Computed values

Task: estimate the HSE12 result for the point defect Al_Si (next to 6 Ni and 2 Si) in Ni4GeSi3 in Cmc21 (with 8.33% aluminum).
Answer: DOS within ~0.4 eV of EF 0.181 states/eV per atom

Task: estimate the BEEF-vdW result for the point defect Y_Cd in rock-salt cadmium selenide (1 out of 16).
Answer: DOS within ~0.4 eV of EF 0.065 states/eV per atom

Q: What does r²SCAN+D3(BJ)-ATM+SOC give for Cl substituting for O (site 3 of 3) in Ag9Ge2O8I in C2/m (1 in 16)?
A: The DOS within ~0.4 eV of EF is 0.054 states/eV per atom.

Task: estimate the TASK result for Bi substituting for In in Ni3In in Pm-3m (1 in 8).
Answer: DOS within ~0.4 eV of EF 0.775 states/eV per atom, spin polarization near the Fermi level -54.40 %, net magnetic moment of the simulation cell (spin only) 6.048 Bohr magnetons and max. atomic spin moment ms 0.329 Bohr magnetons

Q: What does DFT-PBEsol give for the point defect Al_Cr^{0} in V3Cr2Al2 in R-3m (calculated in a cell of 28 atoms)?
A: The DOS within ~0.4 eV of EF is 0.924 states/eV per atom, the spin polarization near the Fermi level is 3.03 %, the net magnetic moment of the simulation cell (spin only) is 3.075 Bohr magnetons and the max. atomic spin moment ms is 0.855 Bohr magnetons.

Task: estimate the DFT-HSE06 result for the point defect Ga_Ge in HfCoGe in P4/nmm (1 out of 8).
Answer: DOS within ~0.4 eV of EF 0.438 states/eV per atom

Q: What does DFT-r2SCAN give for Ti3Ag2 in I4/mmm?
A: The DOS within ~0.4 eV of EF is 1.036 states/eV per atom.

Q: What does N12 give for the point defect Hf_Sc in ScNi2Ge2 in I4/mmm (1 out of 5)?
A: The DOS within ~0.4 eV of EF is 0.663 states/eV per atom.

Q: What does r²SCAN+SOC give for the point defect V_Si^{0} (site 6 of 6) in SnSi3C in R3m (calculated in a cell of 40 atoms)?
A: The DOS within ~0.4 eV of EF is 0.135 states/eV per atom.

Task: estimate the DFT-HSE06 result for V substituting for W in hexagonal WC in P-6m2 (1 in 18).
Answer: DOS within ~0.4 eV of EF 0.149 states/eV per atom

Q: What does DFT-PBEsol give for the point defect Hf_Y in YIrSi in Pnma (with 25% hafnium)?
A: The DOS within ~0.4 eV of EF is 0.433 states/eV per atom.

Task: estimate the r²SCAN+SOC result for the point defect La_Ba (5-fold site) in Ba5Al5Si in P-6m2 (1 out of 15).
Answer: DOS within ~0.4 eV of EF 0.377 states/eV per atom

Q: What does DFT-PBEsol give for the point defect Na_Sr^{0} in NaSr2Ta3O9 in P-3m1 (calculated in a cell of 30 atoms)?
A: The DOS within ~0.4 eV of EF is 0.171 states/eV per atom.

Q: What does MS0 give for B substituting for C in Hf2CN in R3m (1 in 7)?
A: The DOS within ~0.4 eV of EF is 0.317 states/eV per atom.

Q: What does r²SCAN+D3(BJ) give for Nb substituting for Hf in HfSe3 in P21/m (1 in 8)?
A: The DOS within ~0.4 eV of EF is 0.149 states/eV per atom.

Q: What does DFT-HSE06 give for the point defect V_Y^{0} (site 1 of 2) in YAgAl in P-6m2 (calculated in a cell of 36 atoms) (remark: doubtful: a label or description may not fit the structure that was computed)?
A: The DOS within ~0.4 eV of EF is 0.420 states/eV per atom.

Task: estimate the DFT-PBEsol result for Nb substituting for Ta in TiTaIr2 in P4/mmm (1 in 8).
Answer: DOS within ~0.4 eV of EF 0.635 states/eV per atom

Q: What does rev-vdW-DF2 give for Zr3NbAl12 in P4mm?
A: The DOS within ~0.4 eV of EF is 0.300 states/eV per atom.

Q: What does DFT-HSE06 give for W2Mo3N5 in P-6m2?
A: The DOS within ~0.4 eV of EF is 0.464 states/eV per atom.

Q: What does DFT-HSE06 give for the point defect Pt_i^{0} in Sr4PtAg in P4/mmm (calculated in a cell of 24 atoms)?
A: The DOS within ~0.4 eV of EF is 0.460 states/eV per atom.

Task: estimate the MGGAC result for a neutral C vacancy in Zr3TaC2N2 in R-3m (32-atom cell).
Answer: DOS within ~0.4 eV of EF 0.290 states/eV per atom

Q: What does DFT-PBEsol give for Ta2VSi2 in P4/mbm?
A: The DOS within ~0.4 eV of EF is 0.639 states/eV per atom.

Q: What does HSEsol give for TaW3N4 in Pmm2?
A: The DOS within ~0.4 eV of EF is 0.351 states/eV per atom.

Q: What does DFT (LDA) give for a sheet of Sn3CuO4?
A: The DOS within ~0.4 eV of EF is 0.232 states/eV per atom.